| crystal | case | theory | remark | result |
|---|---|---|---|---|
| rhombohedral (R3m) InGaZnO4 in which 6.25% of the Ga is replaced by Si ([Si] = 7.7×10²⁰ cm⁻³) | crystal with Ga and Zn in separate layers, periodic array of neutral dopants, at the undoped r2SCAN lattice, no spin-orbit coupling | TASK on r2SCAN geometries | the same calculation in HSE06 missed its lab check | Fermi level above the valence band edge 3.571 eV; rise of the absorption edge 0.903 eV; optical effective mass of the electrons 0.401 m_e; unscreened plasma energy 1.62 eV |
| GaAs (F-43m) with a substitutional tin concentration of 1.4×10²¹ cm⁻³ (6.25% of the gallium sublattice) | periodic array of neutral dopants, at the undoped r2SCAN lattice, no spin-orbit coupling | TASK on r2SCAN geometries | the same calculation in HSE06 missed its lab check; the Fermi level is uncertain; the sampled k-points may miss some valleys | Fermi level above the valence band edge 2.159 eV; rise of the absorption edge 0.715 eV |